A (010) slab of monoclinic Ca$_{2}$Ir$_{2}$InSn$_{3}$ (Cm, No. 8) (6.5 Å film) was studied in HSE12s (remark: doubtful: it includes the strain energy of another functional's geometry), where its surface energy equals 1.2 J/m².